Formula; Symmetry; Theory; Enthalpy of formation [eV/atom]
Ni2PtCu2Al5; R-3m; r2SCAN; -0.6
Si4O7Te; #164; r2SCAN; -2.6
Ga2Al4CrV4SiO24; P1; r2SCAN; -2.6
TaMoB2; C2/m; PBEsol; -0.7
RhGa24B7N32; #1; HSE06; -0.5
HgCa3Te3Se; #221; r²SCAN+rVV10; -1.5
Ce2AsO2; #139; r2SCAN; -3.0
W2O11P2; #62; r²SCAN+rVV10; -2.3